When Rh(111) with adsorbed CH2C(CH)O is calculated with rev-vdW-DF2, the shortest bond from adsorbate C to surface Rh is 1.97 Å, the shortest bond from adsorbate O to surface Rh is 2.05 Å, the longest C-H bond length within the adsorbate is 1.11 Å, the longest C-C bond length within the adsorbate is 1.48 Å and the C-O bond length within the adsorbate is 1.32 Å.